Calculated properties

Compound; Space group; Case; Functional; Substitution energy [eV]
lanthanum hexaboride; Pm-3m, No. 221; calcium-for-lanthanum substitution, on 1 of 8 sublattice sites; PET-MAD-S 1.6 (machine-learned potential); 0.65